DFT results

r2SCAN+rVV10 run on AlBN2 [Cm, No. 8], at 1.5 GPa finished: average volume per atom = 8.9 Å^3/atom
PET-OMat-S (machine-learned potential) run on Cd2Zn3Se3TeS [Cm] finished: average volume per atom = 26.3 Å^3/atom
WC run on CaP4Pd2 [I4/mmm, No. 139] finished: average volume per atom = 18.8 Å^3/atom
AM05 run on GaLaSe2 [P2_1, No. 4], at 4 GPa finished: average volume per atom = 22.7 Å^3/atom
DFT-r2SCAN run on GeSi3O8 [C2/m] finished: average volume per atom = 8.2 Å^3/atom
vdW-DF3-opt1 run on Nb5Pb3 [Cmmm, No. 65] finished: average volume per atom = 20.1 Å^3/atom
PET-OMAD-S (machine-learned potential) run on CdMg6O7 [Immm, No. 71] finished: average volume per atom = 10.0 Å^3/atom
DFT-r2SCAN run on Ca3O8Sn2Sr [Pm, No. 6] finished: average volume per atom = 13.5 Å^3/atom